Computed values

Crystal, Case, Functional, Remark, "Ru 3d5/2 binding energy (referenced to the Fermi level, calibrated to one measured line) [eV]", EB(Ru 3d5/2) − EB(substrate Ru 3d5/2) [eV], Ru 3d5/2 BE shift from the substrate line (initial-state part only) [eV], Final-state (screening) contribution to the Ru 3d5/2 binding energy shift from the substrate line [eV]
Ru(0001) surface with a monolayer of hydrogen adsorbed at fcc hollow sites, "surface Ru atom (bonded to 2 H and 9 Ru; level with the adsorbate-free surface's top heavy atom) beside reacted ClF3 (split into ClF2 (on Ru) and F (on Ru)), coverage 0.99 × 10¹⁴ cm⁻²", r²SCAN ΔSCF on r²SCAN+rVV10 geometries, "its lab check passed, but had no case like this; other products may be lower", 279.71, -0.28, -0.22, -0.06